Computed values

With r2SCAN, we obtain for the Li-Ti-Ag-Cd compound Li2Ti3Ag4Cd (P4/mmm) a cell volume per atom of 17 A^3/atom. With r2SCAN, we obtain for beryllium gallium oxide (Be2Ga2O5) (C2221) a high-frequency dielectric constant ε∞ (r2SCAN) of 3.52. With PBEsol, quasi-harmonic to first order, we obtain for magnesium zinc molybdenum nitride (Mg2Zn2Mo5N9) (R3m) a direction-averaged linear CTE at 300 K from PBEsol of 5.7 ×10⁻⁶ K⁻¹, an average αL (PBEsol, 300–1000 K) of 7.2 ×10⁻⁶ K⁻¹, a thermodynamic Gruneisen parameter γth from PBEsol at T = 300 K of 1.50 and a PBEsol thermal pressure coefficient at 300 K of 4.44 MPa/K. With the Bethe-Salpeter equation (on r2SCAN's bands), we obtain for potassium hafnium selenide (K2HfSe3) (R-3) (gap: G0W0) a BSE binding energy of the lowest singlet exciton of 0.440 eV, an E(first bright exciton) − E(S1) of 0.000 meV, an energy difference ΔE between the first non-dark singlet state and the lowest singlet state of 0.000 meV, a total oscillator strength density of the lowest-lying bright exciton of 2.26 per nm³ and a f_osc (first bright exciton, optimal polarization) of 3.4 per nm³. With r2SCAN+rVV10, we obtain for Ag5HgO6Sb (P-31c) a formation energy of -0.6 eV per atom. With r2SCAN, we obtain for lithium aluminum fluoride (Li2Al5F) (I-4m2) a cell volume per atom of 15 A^3/atom. With r2SCAN, we obtain for lithium molybdenum platinum silicide (Li4MoPtSi2) (P-4m2) a ρ_calc of 5.65 g/cm3, an atomization energy per atom of 3.77 eV per atom and a N(EF) of 0.312 per eV per atom. Calculations on Mg2P2Se6 (R-3) with r2SCAN yield a ρ_calc of 3.86 g/cm3, a ΔE vs. competing phases of -97 meV per atom and an atomization energy per atom of 3.27 eV per atom.